Simulation summary

rVV10 predicts that IrC4N2H4Br2 (Cmmm) has a Hill shear modulus of 16.90 GPa, an isotropic Young's modulus in the Voigt–Reuss–Hill (VRH) scheme of 43.89 GPa and a νH of 0.299.
LDA gives orthorhombic Ni3Ag3Ga2 (Pmmm) (at the lattice parameters of Ni3Cu3Ga2) an electronic density of states near the Fermi level (within about 0.2 eV) of 0.385 states/eV per atom.